Simulation summary

Task: estimate the DD-PBE0 on HSE06 geometries result for the complex formed by an Al substitutional on Sn and an O vacancy (Al_Sn–V_O) in rutile tin dioxide [P42/mnm] (charge +2, spin 1/2, about Cs symmetry, nucleus: Sn with 6 O at 2.04 to 2.08 Å, 4.63 Å from the atom with the most spin) (remark: the isotropic part lacks core polarization).
Answer: ¹¹⁹Sn isotropic hyperfine parameter 12.7 MHz and axial hyperfine parameter b(¹¹⁹Sn) in A∥ = a + 2b 0.32 MHz

Q: What does DD-PBE0 on HSE06 geometries give for the complex formed by a C substitutional on O and a Sn substitutional on Si (C_O–Sn_Si) in alpha-quartz silica [P3221] (charge +1, spin 1/2, about C1 symmetry, nucleus: Sn with 2 O at 1.97 to 2.30 Å, part of the defect, 3.03 Å from the atom with the most spin) (remark: this charge is never the stable one; the isotropic part lacks core polarization)?
A: The ¹¹⁹Sn isotropic hyperfine parameter is -64.2 MHz and the axial hyperfine parameter b(¹¹⁹Sn) in A∥ = a + 2b is -32.3 MHz.